Calculated properties

Compound  Symmetry  Case  Theory  Calculated band gap [eV]
VMo3N4  P-6m2, no. 187  -  PBEsol  0.0
antifluorite Li2Te  -  ε_[111] = +2.4%, uniaxial  HSE06  3.6
BeZnS2  P-4m2  -  PBE  3.2
AuCd  P63/mmc  -  RPBE  0.0